compound & symmetry & functional & result \\
\hline
La8AuGa2 & C2/m & DFT-r2SCAN & interband ε$_2$ at 3 eV 10; interband ε$_2$ at 5 eV 5.0 \\
Zr$_2$RhGa$_2$ & P4/mbm & DFT-r2SCAN & real dielectric function ε$_1$(633 nm) 10; Im(ε) at 633 nm 20 \\